First-principles data

| Crystal | Space group | Case | Theory | Result |
|---|---|---|---|---|
| (112̄0) trigonal Cs₂FeF₆ surface | P3̄m1 | 12.2 Å film | hybrid DFT (HSE06) | ionization energy 7.8 eV |
| orthorhombic CaTi₂O₄ | Cmcm | - | DFT (r2SCAN) | shear modulus (Hill average) 100.7 GPa; Young's modulus (Hill average) 258.1 GPa; Poisson's ratio (Hill average) 0.282; longitudinal speed of sound in a polycrystal 8.644 km/s; transverse speed of sound in a polycrystal 4.762 km/s; elastic Debye temperature 717.5 K |